Calculated properties

formula; case; method; remark; C_Q(¹¹⁵In) [MHz]
amorphous InGaZnO4 (cooled at 3 K/ps); "In atom (bonded to 6 O; 3.78 Å from the defect) at interstitial H (charge -1; as H on metal; nearest metals In at 1.8 Å, Ga at 1.9 Å, Ga at 2.5 Å, Ga at 2.8 Å and In at 3.8 Å)"; LAK on r2SCAN geometries; "such values missed their lab check, which had only other elements; a learned potential made the glass; usually not the lowest form at this charge; includes a lasting rearrangement of the glass"; -93